{"formula": "Mo3ReS8", "sg": "#25", "case": "neutral molybdenum monovacancy (V(Mo)) (site 3 of 3), periodic cell with 24 atoms", "xc": "LDA", "mean density of states in a window of roughly ±0.4 eV centred on EF [states/eV per atom]": 0.621}
{"formula": "LaSnPb2", "sg": "#123", "xc": "MACE-MPA-0 (machine-learned potential)", "polycrystalline shear modulus in the Voigt-Reuss-Hill approximation [GPa]": 20.73, "Hill-averaged Young's modulus [GPa]": 54.90, "highest phonon frequency at q = 0 for the cell used in the calculation [cm-1]": 111.5, "formation energy referenced to the Pm-3m phases of LaPb3 and LaSn3 [meV per atom]": 8.224, "ν (Hill average)": 0.324, "polycrystalline longitudinal elastic wave velocity vl [km/s]": 2.905}
{"formula": "TiNbSiGe", "sg": "#8", "case": "tantalum dopant on a titanium site (Ta(Ti)), 1 in every 8 substituted", "xc": "r2SCAN", "mean density of states in a window of roughly ±0.4 eV centred on EF [states/eV per atom]": 0.476}
{"formula": "Nb4Co4Sn3Pb", "sg": "#215", "case": "aluminum dopant on a tin site (Al(Sn)), 1 in every 6 substituted", "xc": "PBEsol", "ΔE_sub [eV]": 0.7}